Calculated properties

| crystal | symmetry | method | result | observed |
|---|---|---|---|---|
| BaIr4Se8 | C2/m | r2SCAN shifted to the HSE06 gap | refractive index extrapolated to infinite wavelength 3.56; ε_inf 12.7; refractive index at 589 nm 4.46; long-wavelength birefringence 0.125; 589 nm birefringence 0.568; optical absorption edge at 1 μm⁻¹ (direct transitions only) 1.73 eV | - |
| RaBiO2Br | Cmcm | r2SCAN+rVV10 shifted to the HSE06 gap | refractive index extrapolated to infinite wavelength 2.03; ε_inf 4.11; refractive index at 589 nm 2.08; long-wavelength birefringence 0.114; 589 nm birefringence 0.126; Abbe coefficient 26 | - |
| RbCaCdBr5 | C2/c | r2SCAN+rVV10 shifted to the HSE06 gap | refractive index extrapolated to infinite wavelength 1.74; ε_inf 3.04; refractive index at 589 nm 1.78; long-wavelength birefringence 0.036; 589 nm birefringence 0.041; Abbe coefficient 29 | - |
| C18H26Mo4N6O14 | P-1 | r2SCAN+rVV10 shifted to the HSE06 gap | refractive index extrapolated to infinite wavelength 1.87; ε_inf 3.49; refractive index at 589 nm 1.91; long-wavelength birefringence 0.146; 589 nm birefringence 0.155; Abbe coefficient 29 | - |
| KPN2 | I-42d | r2SCAN shifted to the HSE06 gap | refractive index extrapolated to infinite wavelength 1.96; ε_inf 3.83; refractive index at 589 nm 1.99; long-wavelength birefringence 0.030; 589 nm birefringence 0.033; Abbe coefficient 40 | - |
| Ca3Cu3(AsO4)4 | C2 | r2SCAN shifted to the HSE06 gap | refractive index extrapolated to infinite wavelength 1.75; ε_inf 3.05; refractive index at 589 nm 1.78; long-wavelength birefringence 0.079; 589 nm birefringence 0.092; Abbe coefficient 33 | - |
| BaSrCrSnO6 | F-43m | r2SCAN+U shifted to the HSE06 gap | refractive index extrapolated to infinite wavelength 2.22; ε_inf 4.91; refractive index at 589 nm 2.50; optical absorption edge at 1 μm⁻¹ (direct transitions only) 2.29 eV; calculated absorption onset energy minus bandgap 0.12 eV; optical absorption edge at 10 μm⁻¹ (direct transitions only) 2.31 eV | - |
| AlNSBr3 | P21/c | r2SCAN+rVV10 shifted to the HSE06 gap | refractive index extrapolated to infinite wavelength 1.96; ε_inf 3.83; refractive index at 589 nm 2.07; long-wavelength birefringence 0.243; 589 nm birefringence 0.344; optical absorption edge at 1 μm⁻¹ (direct transitions only) 2.76 eV | - |
| Ca2BiTaO6 | R-3 | r2SCAN shifted to the HSE06 gap | refractive index extrapolated to infinite wavelength 2.17; ε_inf 4.73; refractive index at 589 nm 2.26; long-wavelength birefringence 0.036; 589 nm birefringence 0.028; Abbe coefficient 19 | - |
| C4H7InO5 | Cmcm | r2SCAN+rVV10 shifted to the HSE06 gap | refractive index extrapolated to infinite wavelength 1.57; ε_inf 2.46; refractive index at 589 nm 1.58; long-wavelength birefringence 0.111; 589 nm birefringence 0.117; Abbe coefficient 58 | - |
| CuMg14AlO16 | P4/mmm | r2SCAN shifted to the HSE06 gap | refractive index extrapolated to infinite wavelength 1.71; ε_inf 2.92; refractive index at 589 nm 1.73; long-wavelength birefringence 0.008; 589 nm birefringence 0.011; optical absorption edge at 1 μm⁻¹ (direct transitions only) 4.23 eV | - |
| Nb2O5 | P1 | r2SCAN shifted to the HSE06 gap | refractive index extrapolated to infinite wavelength 2.15; ε_inf 4.63; refractive index at 589 nm 2.22; long-wavelength birefringence 0.022; 589 nm birefringence 0.031; Abbe coefficient 22 | Nb2O5 (B, C2/c): refractive index 2.64 (at 632.8 nm) |